First-principles data

* uncovered (0001) face of ruthenium, band of the scissor of NH2 bonded to two Ru (one mode per cell) at the reacting site before the step NH2* → NH* + H* (earlier: NH2 is adsorbed alone), cell area 1.0 nm²: r2SCAN+rVV10 (remark: not checked against measurements) IR band intensity per simulation cell (electric field along the surface normal) 30 km/mol
* amorphous HfO2 with a surface OH density of 6.7 nm⁻², Cl atom (in Cl4Ta; bonded to Ta; one of 2 alike) of the adsorbed product of the step O-H* + TaCl5 → O-TaCl4* + HCl, adsorbate coverage of 0.84 per nm²: r2SCAN ΔSCF on r2SCAN+rVV10 geometries (remark: its lab check passed, but had no case like this; one small patch, and a learned potential made the glass; the product may have lower forms) EB(Cl 2p3/2) (adsorbate-free surface E_vac = 0, calibrated to one experimental line) 203.46 eV
* amorphous SiO2 surface with 4.1 OH groups per nm², band of the O-C stretch of CH3 bonded to O (mixed with the Si-O stretch of O bonded to C and Si; the higher in wavenumber of 2 such; one mode per cell) at the reacting site after the step O-H* + SiPh(OMe)3 → O-SiPh(OMe)2* + MeOH, cell area 1.5 nm²: r2SCAN+rVV10 (remark: such values missed their lab check in r2SCAN+rVV10; one small patch, and a learned potential made the glass; the product may have lower forms) ν̃_harm 1106 cm⁻¹
* Nb cluster with 6 atoms on θ-TaN(0001), the next N sites being fully occupied by NH, putative global minimum, unreacted with the surface: r2SCAN+rVV10 (remark: this method missed its lab check; a larger cell may hold a lower, longer shape; rests on an intact structure that is metastable against reacting with the surface; the program warned about an electronic state; the slab's magnetism may be an artefact; a cluster came too near its periodic image; an idealized termination) average adatom–adatom binding energy per atom of the cluster, isolated-adatom reference (positive = attractive) -0.27 eV, E_f/atom, referenced to the bulk metal 1.91 eV, binding energy per atom relative to free atoms (positive = bound) 4.85 eV, fragmentation energy into adsorbed clusters of 4 and 2 atoms -0.18 eV, fragmentation energy into adsorbed clusters of 3 and 3 atoms 1.48 eV